Computed values

formula  system  functional  remark  Fermi level position above the Al<sub>0.25</sub>Ga<sub>0.75</sub>N VBM where the stable charge state changes between 0 and -1 [eV]
Al<sub>2</sub>O<sub>3</sub>/Al<sub>0.25</sub>Ga<sub>0.75</sub>N(0001) interface with a nearby nitrogen vacancy  depth 1.5 Å in Al<sub>0.25</sub>Ga<sub>0.75</sub>N from interface 1 (Ga-polar (0001) Al<sub>0.25</sub>Ga<sub>0.75</sub>N/Al<sub>2</sub>O<sub>3</sub>), site with 1 Al and 3 Ga neighbours  DFT (r2SCAN)  one site in one model; a metastable level in HSE06; the same calculation in HSE06 missed its lab check  2.77